When a neutral Y-on-Al antisite defect (YAl) in Y2ZnAl [P4/mmm] (periodic cell with 32 atoms) is calculated with r2SCAN meta-GGA, the average outward breathing displacement of the defect's nearest neighbours is 0.160 angstrom and the maximum change in position of a host atom is 0.207 angstrom.
We ran r²SCAN+D3(BJ) on a neutral missing Te atom (VTe) (site 2 of 2) in ordered AlTeCl0.5I0.5 [Cm] (periodic cell with 36 atoms) and found that its average outward breathing displacement of the defect's nearest neighbours is -0.161 angstrom and its maximum change in position of a host atom is 1.019 angstrom.
When a neutral Cr-on-Nb antisite defect (CrNb) in CrNbCN [R3m] (periodic cell with 28 atoms) is calculated with r2SCAN meta-GGA, the average outward breathing displacement of the defect's nearest neighbours is -0.052 angstrom and the maximum change in position of a host atom is 0.066 angstrom.
When a neutral N vacancy (next to 1 Ga, 1 Si and 2 Zn) in Zn3Ga2Si3N8 [Cmm2] (32-atom cell) is calculated with r2SCAN meta-GGA, the average outward breathing displacement of the defect's nearest neighbours is -0.021 angstrom and the maximum change in position of a host atom is 0.339 angstrom.
We ran r2SCAN meta-GGA on a neutral missing Te atom (VTe) in BeZn2Se2Te [P3m1] (periodic cell with 24 atoms) and found that its average outward breathing displacement of the defect's nearest neighbours is -0.124 angstrom and its maximum change in position of a host atom is 1.418 angstrom.
We ran r2SCAN meta-GGA on a neutral missing Ni atom (VNi) (next to 2 Al and 10 Ni) in Ni8Al [I4/mmm] (periodic cell with 27 atoms) and found that its average outward breathing displacement of the defect's nearest neighbours is -0.021 angstrom and its maximum change in position of a host atom is 0.067 angstrom.
When a neutral missing Pd atom (VPd) (site 1 of 3) in Fe3Pd5 [Cmmm] (periodic cell with 32 atoms) is calculated with r2SCAN meta-GGA, the average outward breathing displacement of the defect's nearest neighbours is -0.042 angstrom and the maximum change in position of a host atom is 0.056 angstrom.
We ran r2SCAN meta-GGA on a neutral Ga vacancy in BaPd3Ga4 [P4/mmm] (32-atom cell) and found that its average outward breathing displacement of the defect's nearest neighbours is 0.003 angstrom and its maximum change in position of a host atom is 0.149 angstrom.